Calculated properties

CdI2-type nickel dioxide, +1.5% uniaxial strain along [1-100]
functional: DFT-LDA
V/N: 8.9 Å^3/atom

ordered Mg0.8Zn0.2Se (R-3m)
functional: DFT-LDA
reciprocal of the direction-averaged inverse hole effective mass: 0.558 m0

PtSe4Sn (Imma)
functional: PET-MAD-S 1.6 (machine-learned potential)
min. optical phonon freq. at Γ (imag. as negative): 61.20 cm⁻¹
directionally averaged lattice thermal conductivity κL at 300 K: 7.230 W m⁻¹ K⁻¹
direction-averaged lattice contribution to the thermal conductivity at 300 K with every element isotopically pure: 7.398 W m⁻¹ K⁻¹

ZnAlCl4 (P-1)
functional: r2SCAN+D3(BJ)
remark: doubtful
reciprocal of the direction-averaged inverse hole effective mass: 4.435 m0